DFT results

According to r²SCAN, tetragonal SrZnH4 (strontium zinc hydride) in I4_1/a, tetragonal has a density of 3.50 g cm⁻³, a formation energy with respect to competing phases of 40 meV/atom and a cohesion energy of 2.48 eV per atom.
At the LDA level, Sc2OsIn in Fm-3m shows a density of 9.21 g cm⁻³ and a density of states at the Fermi level of 0.54 per eV per atom.